First-principles data

When an O atom (neighbours Zn at 1.95 Å (which has 4 O), Zn at 2.02 Å (4 O), In at 2.10 Å (6 O), In at 2.19 Å (4 O); 3.03 Å from the defect) at interstitial H (charge -1; as H on metal; nearest metals Zn at 1.7 Å, In at 1.9 Å, Zn at 2.7 Å, Ga at 2.9 Å and Zn at 3.4 Å) in amorphous In-Ga-Zn-O (In:Ga:Zn = 1:1:2) is calculated with HSE06 ΔSCF on r2SCAN geometries (remark: not checked against measurements; a learned potential made the glass; usually not the lowest form at this charge; includes a lasting rearrangement of the glass; without the cell's charged background, about 0.2 eV higher per unit of positive charge), the O 1s BE shift vs. mean O BE of the defect-free film is -0.35 eV.
We ran HSE06 ΔSCF on r2SCAN geometries on an O atom (neighbours Ga at 1.86 Å (which has 5 O), Ga at 2.01 Å (5 O), In at 2.11 Å (5 O); H at 2.21 Å; 2.21 Å from the defect) at an O vacancy holding one H (charge -1; as H on metal; the missing O was bonded to 1 In, 1 Ga and 1 Zn; nearest metals In at 1.5 Å, Ga at 1.6 Å, Ga at 2.6 Å, Ga at 3.5 Å and Ga at 3.6 Å) in amorphous InGaZnO4 (remark: not checked against measurements; a learned potential made the glass; the structure isn't a minimum in HSE06; metals trap two of the electrons, and in HSE06 such forms are almost never as stable as charge +1; without the cell's charged background, about 0.2 eV higher per unit of positive charge) and found that its O 1s BE shift vs. mean O BE of the defect-free film is -0.93 eV.
We ran HSE06 ΔSCF on r2SCAN geometries on the Cu_{Zn}–H_{i} pair in wurtzite ZnO (space group P63mc) (charge 0, atom: O with 1 H at 0.99 Å and 3 Zn at 2.03 to 2.04 Å, 1.0 Å from the defect) (remark: such values missed their lab check) and found that its O 1s binding energy shift with respect to the pristine bulk is 1.74 eV.
When C_{O} in alpha-quartz SiO2 (space group P3221) (charge +2, atom: O with 1 C at 1.28 Å and 1 Si at 1.79 Å, 1.2 Å from the defect) is calculated with HSE06 ΔSCF on r2SCAN geometries (remark: such values missed their lab check), the O 1s binding energy shift with respect to the pristine bulk is 4.17 eV.
When an O atom (in C5H13O2Si; bonded to C and Si, and to Hf of the surface; one of 2 alike) of the adsorbed product of the step O-H* + Si(nPr)(OMe)3 → O-Si(nPr)(OMe)2* + MeOH on hydroxylated m-HfO2(-111) with terminal and bridging OH coverages of 2.3 and 2.3 nm⁻² (areal coverage of 0.76 per square nanometer) is calculated with r2SCAN ΔSCF on r2SCAN+rVV10 geometries (remark: not checked against measurements; the product may have lower forms), the core-level O 1s binding-energy shift (relative to O bonded to C and Si in gaseous Si(nPr)(OMe)3) is -0.51 eV, the initial-state part of the O 1s shift (relative to O bonded to C and Si in gaseous Si(nPr)(OMe)3) is 1.09 eV and the final-state (screening) part of the O 1s shift (relative to O bonded to C and Si in gaseous Si(nPr)(OMe)3) is -1.60 eV.
We ran HSE06 ΔSCF on r2SCAN+rVV10 geometries on an O atom (in ClMoO2; bonded to Mo; one of 2 alike) of the adsorbed product of the step Ge-H* + MoO2Cl2 → Ge-MoO2Cl* + HCl on H-covered Ge(100)-p(2×1) with all dimers doubly occupied (one H per dimer Ge) (areal coverage of 0.78 per square nanometer) (remark: not checked against measurements; the product may have lower forms; less sure, as electrons probably drifted into a level that the hole pulls down) and found that its O 1s core-level shift with respect to Mo-bound O in gaseous MoO2Cl2 is -3.38 eV.
When an O atom (neighbours Zn at 1.97 Å (which has 5 O), Zn at 2.00 Å (4 O), In at 2.13 Å (5 O), In at 2.16 Å (6 O); 2.56 Å from the defect) at interstitial H (charge -1; as H on metal; nearest metals In at 2.0 Å, In at 2.1 Å, Zn at 2.4 Å, Zn at 2.6 Å and Zn at 2.7 Å) in amorphous oxide of In and Zn in the atomic ratio 1:3 is calculated with r2SCAN ΔSCF (remark: not checked against measurements; a learned potential made the glass; usually not the lowest form at this charge; without the cell's charged background, about 0.2 eV higher per unit of positive charge), the O 1s BE shift vs. mean O BE of the defect-free film is -0.03 eV.
When Tc_{Al} in alpha-Al2O3 (charge -2, atom: O with 3 Al at 1.77 to 1.89 Å and 1 Tc at 2.15 Å, 2.1 Å from the defect) is calculated with r2SCAN ΔSCF (remark: such values missed their lab check), the O 1s binding energy shift with respect to the pristine bulk is -1.66 eV, the O 1s initial-state CLS vs. defect-free bulk is -1.54 eV and the final-state relaxation contribution to the O 1s BE shift from the perfect-lattice value is -0.12 eV.
When an O atom (of a hydroxyl; neighbours In at 2.19 Å (which has 5 O), In at 2.48 Å (6 O), In at 2.56 Å (6 O); H at 0.969 Å; 0.97 Å from the defect) at interstitial H (charge +1; as a hydroxyl; nearest metals Zn at 2.3 Å, Zn at 2.5 Å, In at 2.6 Å, Zn at 2.9 Å and In at 2.9 Å) in amorphous In-Zn oxide (In:Zn = 1:1) is calculated with LAK ΔSCF on r2SCAN geometries (remark: a learned potential made the glass; without the cell's charged background, about 0.2 eV higher per unit of positive charge), the O 1s BE shift vs. mean O BE of the defect-free film is 1.92 eV.
When an O atom (bonded to C; O-C 1.16 Å; one of 2 alike) of intact adsorbed Ni(CO)4 on bare NiAl (110) substrate (areal coverage of 1.08 per square nanometer) is calculated with r2SCAN ΔSCF on r2SCAN+rVV10 geometries (remark: not checked against measurements; partly dissociated, with a bond stretched by over 18%; at best metastable, as a reacted form is lower), the O 1s binding energy shift relative to O bonded to C in gas-phase Ni(CO)4 (work function of the adsorbate-free surface added) is -3.76 eV, the O 1s BE shift, initial-state part (adsorbate-free surface WF added, reference: O bonded to C in gas-phase Ni(CO)4) is -0.59 eV and the screening term in ΔE_B(O 1s) relative to C-bound O in Ni(CO)4(g), with the adsorbate-free work function φ added to the Fermi-referenced E_B is -3.17 eV.
We ran HSE06 ΔSCF on r2SCAN geometries on La_{Zr} in ordered Hf0.5Zr0.5O2 (space group Pc) (polar orthorhombic phase, Hf and Zr in alternate (001) planes, charge -1, atom: O with 1 Hf at 2.01 Å, 1 Zr at 2.05 Å and 1 La at 2.22 Å, 2.2 Å from the defect) (remark: such values missed their lab check) and found that its ΔE_B(O 1s) relative to the same site in the perfect lattice is -0.43 eV and its O 1s XPS chemical shift vs. the mean of all oxygen sites in the defect-free crystal is -0.66 eV.
We ran r2SCAN ΔSCF on the Al_{In}–N_{O} pair in bixbyite In2O3 (charge +1, on the In site with 6 O at 2.13 to 2.23 Å, atom: O with 1 N at 1.60 Å, 1 Al at 2.01 Å and 2 In at 2.38 to 2.40 Å, 1.6 Å from the defect) (remark: such values missed their lab check) and found that its O 1s binding energy shift with respect to the pristine bulk is 1.57 eV, its O 1s initial-state CLS vs. defect-free bulk is 1.61 eV and its final-state relaxation contribution to the O 1s BE shift from the perfect-lattice value is -0.04 eV.
We ran HSE06 ΔSCF on r2SCAN geometries on an O atom (neighbours Ga at 1.84 Å (which has 4 O), In at 2.17 Å (6 O), In at 2.22 Å (6 O)) in amorphous In-Ga-Zn-O (In:Ga:Zn = 2:2:1) (melt-quench model no. 3, without defects) (remark: not checked against measurements; a learned potential made the glass) and found that its O 1s BE shift vs. mean O BE of the defect-free film is -0.19 eV.
When an O atom (neighbours Zn at 1.98 Å (which has 4 O), In at 2.06 Å (5 O), In at 2.10 Å (5 O); 2.53 Å from the defect) at an O vacancy (charge 0; the missing O was bonded to 2 In and 2 Zn; nearest metals In at 2.0 Å, Zn at 2.0 Å, Zn at 2.1 Å, In at 2.4 Å and Zn at 3.4 Å) in amorphous oxide of In and Zn in the atomic ratio 1:2 is calculated with HSE06 ΔSCF on r2SCAN geometries (remark: not checked against measurements; a learned potential made the glass; it may ionize in a larger cell), the O 1s BE shift vs. mean O BE of the defect-free film is -0.21 eV.
When a surface O atom (bonded to H and 2 La, and to Hf of the adsorbate; donating an H bond to O; 0.1 Å above the adsorbate-free surface's top heavy atom; one of 2 alike) beside the adsorbed product of the step O-H* + HfCl4 → O-HfCl3* + HCl on hydroxylated hexagonal La2O3(0001) with a surface OH concentration of 10.0 × 10¹⁴ cm⁻² (areal coverage of 0.83 per square nanometer) is calculated with r2SCAN ΔSCF on r2SCAN+rVV10 geometries (remark: its lab check passed, but had no case like this; one of several forms of this termination; the surface is metastable, as it has a lower form; the substrate's O line converged slowly; the product may have lower forms; a little less sure, as it converged slowly), the O 1s relative binding energy (substrate line set to zero) is 2.68 eV and the O 1s final-state shift vs. the substrate line is 1.21 eV.
When an O atom (bonded to 1 Ti at 1.97 Å and 3 Hf at 2.10 to 2.82 Å; 3.1 Å from the defect's centre; 2.1 Å into the monoclinic HfO2(010) from the electrode's outer plane) at an N vacancy (in the electrode's outer plane) in a stack of TiN(001)/monoclinic HfO2(010)/TiN(001) capacitor with excess oxygen (3.7 atoms/nm²) is calculated with PBEsol ΔSCF on r2SCAN geometries (remark: atoms' shifts narrowly missed their lab check; one small model of the interface; the shift's zero is unsure by a few tenths of an eV), the O 1s binding energy minus its mean over atoms 3 to 5.5 Å from the metal in monoclinic HfO2(010) without the defect is -0.36 eV, the initial-state part of the O 1s XPS chemical shift, measured from the mean line position 3–5.5 Å away from the metal in (010)-oriented monoclinic HfO2 with the defect absent is 0.21 eV and the O 1s ΔBE, final-state part (ref. mean line 3–5.5 Å from the metal in defect-free m-HfO2(010)) is -0.57 eV.
When an O atom (neighbours Ga at 1.84 Å (which has 4 O), In at 2.08 Å (5 O), In at 2.13 Å (5 O); 2.16 Å from the defect) at an O vacancy (charge +2; the missing O was bonded to 4 In; nearest metals In at 2.3 Å, In at 2.3 Å, In at 2.5 Å, In at 3.0 Å and In at 3.2 Å) in amorphous oxide of In and Ga in the atomic ratio 3:1 is calculated with r2SCAN ΔSCF (remark: not checked against measurements; a learned potential made the glass; includes a lasting rearrangement of the glass; without the cell's charged background, about 0.2 eV higher per unit of positive charge), the O 1s BE shift vs. mean O BE of the defect-free film is 0.82 eV.
When an O atom (neighbours Ga at 1.90 Å (which has 3 O), Ga at 1.91 Å (4 O), Zn at 2.17 Å (5 O), In at 2.19 Å (5 O); 2.96 Å from the defect) at an O vacancy (charge 0; the missing O was bonded to 1 In and 2 Ga; nearest metals Ga at 1.5 Å, Ga at 1.6 Å, In at 2.7 Å, Zn at 3.3 Å and In at 3.5 Å) in amorphous In-Ga-Zn oxide (In:Ga:Zn = 1:3:2) is calculated with r2SCAN ΔSCF (remark: not checked against measurements; a learned potential made the glass), the O 1s BE shift vs. mean O BE of the defect-free film is 0.29 eV.
We ran r2SCAN ΔSCF on HSE06 geometries on an O atom (bonded to 1 Al at 1.77 Å and 2 In at 2.07 to 2.10 Å; 0.3 Å into the InP from the interface) in a stack of Al2O3 on In-terminated InP(001) (remark: atoms' shifts narrowly missed their lab check; one small model of the interface; includes this model's interface dipole) and found that its O 1s core-electron binding energy shift (ΔCEBE), with the a-Al2O3 interior average set to zero is -1.31 eV.
When an O atom (bonded to 3 Al at 1.77 to 1.93 Å; 3.1 Å from the defect's centre; 3.2 Å into the amorphous Al2O3 from the interface) at an O vacancy with added F (charge +1; 0.9 Å into the amorphous Al2O3 from the interface) in a stack of a-Al2O3/(-201) β-Ga2O3 heterostructure is calculated with PBEsol ΔSCF on HSE06 geometries (remark: atoms' shifts narrowly missed their lab check; one small model of the interface; the glass has partly ordered), the O 1s core-level shift relative to the same atom in the defect-free structure is 0.61 eV, the ΔE_B^initial(O 1s) vs. the same atom without the defect is 0.61 eV and the O 1s ΔBE, final-state part (with defect minus without, same atom) is 0.00 eV.
When an O atom (of a hydroxyl; neighbours Ga at 2.02 Å (which has 5 O), Ga at 2.02 Å (5 O), Zn at 2.29 Å (5 O); H at 0.971 Å; 0.97 Å from the defect) at interstitial H (charge -1; as a hydroxyl; nearest metals Ga at 2.5 Å, Ga at 2.6 Å, Zn at 2.7 Å, Zn at 2.7 Å and Zn at 3.0 Å) in amorphous In-Ga-Zn oxide (In:Ga:Zn = 2:1:2) is calculated with HSE06 ΔSCF on r2SCAN geometries (remark: a learned potential made the glass; it may ionize in a larger cell; metals trap two of the electrons, and in HSE06 such forms are almost never as stable as charge +1; includes a lasting rearrangement of the glass; without the cell's charged background, about 0.2 eV higher per unit of positive charge), the O 1s BE shift vs. mean O BE of the defect-free film is 1.37 eV.
We ran r2SCAN ΔSCF on F on O's site next to a vacancy of O in β-Ga2O3 (space group C2/m) (charge +1, on the O site with 3 Ga at 1.84 to 1.94 Å, atom: O with 4 Ga at 1.89 to 2.06 Å, 2.6 Å from the defect) (remark: such values missed their lab check) and found that its ΔE_B(O 1s) relative to the same site in the perfect lattice is 0.57 eV, its O 1s XPS chemical shift vs. the mean of all oxygen sites in the defect-free crystal is 0.67 eV, its initial-state component of the oxygen 1s XPS chemical shift, referenced to the same crystallographic site in the defect-free host is 0.58 eV and its final-state contribution to the O 1s core-level shift relative to the same site in the perfect crystal is -0.01 eV.